Br⁻ production by DEA to gas-phase WClBr with WCl as the neutral fragment by r2SCAN-D4//ωB97X-D3(BJ) (remark: not checked against measurements; a ground state's spin is unsure) => 0 K thermochemical threshold energy 0.62 eV
I⁻ production by DEA to gas-phase CuI2 with CuI as the neutral fragment by r2SCAN-D4//ωB97X-D3(BJ) (remark: not checked against measurements; the double hybrid and the other functionals disagree) => 0 K thermochemical threshold energy -0.65 eV
gas-phase dissociative electron attachment e⁻ + Rh(EtCp)(C2H4) → Rh(EtCp)⁻ + C2H4 by PBE0-D3(BJ)//ωB97X-D3(BJ) (remark: not checked against measurements) => 0 K thermochemical threshold energy 1.32 eV
gas-phase dissociative ionization e⁻ + PdCp(NH2) → PdCp⁺ + NH2 + 2 e⁻ by B2GP-PLYP-D3(BJ)//ωB97X-D3(BJ) (remark: not checked against measurements) => 0 K thermochemical threshold energy 9.21 eV
the gas-phase ion-pair formation e⁻ + Mo(CF3)Cl5 → MoCl5⁻ + CF3⁺ + e⁻ by B2GP-PLYP-D3(BJ)//ωB97X-D3(BJ) (remark: not checked against measurements) => 0 K thermochemical threshold energy 5.69 eV
gas-phase dissociative electron attachment e⁻ + BH2(NMe2) → BH2⁻ + NMe2 by ωB97M-V//ωB97X-D3(BJ) (remark: not checked against measurements; a ground state's spin is unsure) => 0 K thermochemical threshold energy 5.43 eV
gas-phase ion-pair formation e⁻ + Si(NMe2)(OEt) → Si(OEt)⁺ + NMe2⁻ + e⁻ by B2GP-PLYP-D3(BJ)//ωB97X-D3(BJ) (remark: not checked against measurements) => 0 K thermochemical threshold energy 9.52 eV
gas-phase ion-pair formation e⁻ + Cu(CNMe) → Cu⁺ + CNMe⁻ (as loosely held pieces) + e⁻, CNMe: methyl isocyanide by B2GP-PLYP-D3(BJ)//ωB97X-D3(BJ) (remark: not checked against measurements) => 0 K thermochemical threshold energy 8.78 eV
the gas-phase dissociative ionization e⁻ + RuCl2(CO)4 → RuCl(CO)4⁺ + Cl + 2 e⁻ by PBE0-D3(BJ)//ωB97X-D3(BJ) (remark: not checked against measurements) => 0 K thermochemical threshold energy 10.69 eV
e + HC3N → CH + NCC+ + 2e (dissociative ionization, gas phase), parent molecule: cyanoacetylene by CCSD(T)//ωB97X-D3(BJ) => 0 K thermochemical threshold energy 19.91 eV
Cl⁻ production by DEA to gas-phase GeCl(NH2) with Ge(NH2) as the neutral fragment by ωB97M-V//ωB97X-D3(BJ) (remark: not checked against measurements) => 0 K thermochemical threshold energy 0.61 eV
gas-phase dissociative electron attachment e⁻ + nOctSH → CH3CH2CH2CH2CH2CH2CH2CH2 + SH⁻, parent molecule: 1-octanethiol by B2GP-PLYP-D3(BJ)//ωB97X-D3(BJ) (remark: not checked against measurements) => 0 K thermochemical threshold energy 0.89 eV
gas-phase dissociative electron attachment e⁻ + Zn(tBu) → Zn + tBu⁻ by r2SCAN-D4//ωB97X-D3(BJ) (remark: not checked against measurements) => 0 K thermochemical threshold energy 0.50 eV
F⁻ + Ge channel in DEA to gaseous GeF by B2GP-PLYP-D3(BJ)//ωB97X-D3(BJ) (remark: not checked against measurements; an atom's spin-orbit lowering may be too small) => 0 K thermochemical threshold energy 1.91 eV
electron ionization of gaseous Co(CO)(NO) with neutral loss of Co(NO) to leave CO⁺ and 2 free electrons by CCSD(T)//ωB97X-D3(BJ) (remark: not checked against measurements; some of this molecule's thresholds have a large triples correction; a ground state's spin is unsure; lacks the spin-orbit correction) => 0 K thermochemical threshold energy 16.12 eV
gas-phase ion-pair formation e⁻ + BMeBr → BMe⁺ + Br⁻ + e⁻ by PBE0-D3(BJ)//ωB97X-D3(BJ) (remark: not checked against measurements) => 0 K thermochemical threshold energy 8.87 eV
dissociative electron attachment to gas-phase AlF(OH)2 forming OH⁻ and AlF(OH) by B2GP-PLYP-D3(BJ)//ωB97X-D3(BJ) (remark: not checked against measurements) => 0 K thermochemical threshold energy 3.72 eV
F⁺ fragment ion production via e⁻ + MoF4Cl → MoF3Cl + F⁺ + 2e⁻ in the gas phase by ωB97M-V//ωB97X-D3(BJ) (remark: not checked against measurements) => 0 K thermochemical threshold energy 21.22 eV
H⁺ fragment ion production via e⁻ + Ti(O)H → TiO + H⁺ + 2e⁻ in the gas phase by r2SCAN-D4//ωB97X-D3(BJ) (remark: not checked against measurements) => 0 K thermochemical threshold energy 15.98 eV
electron ionization of gaseous MnO(OH) with neutral loss of MnO to leave OH⁺ and 2 free electrons by r2SCAN-D4//ωB97X-D3(BJ) (remark: not checked against measurements) => 0 K thermochemical threshold energy 16.42 eV
gas-phase dissociative ionization e⁻ + NEtMe → C2H5 + NMe⁺ (rearranged) + 2 e⁻, parent molecule: ethylmethylaminyl radical by B2GP-PLYP-D3(BJ)//ωB97X-D3(BJ) (remark: not checked against measurements) => 0 K thermochemical threshold energy 10.62 eV
F⁺ fragment ion production via e⁻ + TaH2F2 → TaH2F + F⁺ + 2e⁻ in the gas phase by CCSD(T)//ωB97X-D3(BJ) (remark: not checked against measurements) => 0 K thermochemical threshold energy 24.00 eV
gas-phase dissociative ionization e⁻ + C2HF3 → CHF=CF⁺ + F + 2 e⁻, parent molecule: trifluoroethylene by ωB97M-V//ωB97X-D3(BJ) (remark: a ground state's spin is unsure) => 0 K thermochemical threshold energy 15.16 eV
the gas-phase dissociative electron attachment e⁻ + WO2Et2 → WO2Et⁻ (rearranged) + C2H5 by r2SCAN-D4//ωB97X-D3(BJ) (remark: not checked against measurements) => 0 K thermochemical threshold energy 0.13 eV
gas-phase dissociative electron attachment e⁻ + Ru(allyl)(cod) → Ru(allyl)⁻ + cod, cod: 1,5-cyclooctadiene by PBE0-D3(BJ)//ωB97X-D3(BJ) (remark: not checked against measurements; a ground state's spin is unsure; lacks the spin-orbit correction) => 0 K thermochemical threshold energy 2.76 eV
the gas-phase dissociative electron attachment e⁻ + ZrPhCl3 → ZrPhCl2⁻ + Cl by r2SCAN-D4//ωB97X-D3(BJ) (remark: not checked against measurements; a ground state's spin is unsure) => 0 K thermochemical threshold energy 3.74 eV
gas-phase dissociative ionization e⁻ + CuCp(CO) → Cu(CO)⁺ + Cp + 2 e⁻ by B2GP-PLYP-D3(BJ)//ωB97X-D3(BJ) (remark: not checked against measurements) => 0 K thermochemical threshold energy 10.67 eV
gas-phase dissociative ionization e⁻ + SiH2Me2 → SiH2Me + CH3⁺ + 2 e⁻ by ωB97M-V//ωB97X-D3(BJ) (remark: not checked against measurements) => 0 K thermochemical threshold energy 13.63 eV
gas-phase DEA channel CuCl(thf) + e⁻ → CuCl⁻ + THF, thf: tetrahydrofuran by r2SCAN-D4//ωB97X-D3(BJ) (remark: not checked against measurements) => 0 K thermochemical threshold energy 0.04 eV
electron-impact cracking of POI gas to PO⁺ + I + 2e⁻ by CCSD(T)//ωB97X-D3(BJ) (remark: not checked against measurements) => 0 K thermochemical threshold energy 10.60 eV
SeOBr2⁻ formation by electron attachment to gas-phase SeO2Br2 with loss of a neutral oxygen atom by r2SCAN-D4//ωB97X-D3(BJ) (remark: not checked against measurements) => 0 K thermochemical threshold energy -0.67 eV
gas-phase dissociative electron attachment e⁻ + Cu(NH2)(acac) → Cu(NH2)⁻ + acac, acac: acetylacetonato by PBE0-D3(BJ)//ωB97X-D3(BJ) (remark: not checked against measurements) => 0 K thermochemical threshold energy 2.58 eV